Simulation summary

ordered Ga0.5Al0.5N [Pmc21, no. 26], aluminum-site silicon (Si_{Al}); DD-RSH-CAM; transition level above valence band (+1/0) 4.98 eV; transition level below conduction band (+1/0) 0.04 eV
Mg8B5N10I [Imma, no. 74], magnesium vacancy defect (Vac_{Mg}), 8i site at (0.2, 0.25, 0.03), under the growth conditions most favorable for the defect; r2SCAN with HSE06 band edges; formation energy with Fermi level in mid gap 4.64 eV
Cu4TiSe4 [I-42m, no. 121], (001) surface plane, terminated by half a plane of Cu, with 2 Se beneath, from the bulk band edges; DFT (r2SCAN); electron affinity 2.76 eV
BaAg2 [P6/mmm, no. 191], (10-11) surface plane, Ag-terminated, with Ba beneath; DFT (r2SCAN); tensile surface stress averaged over directions 0.2 N/m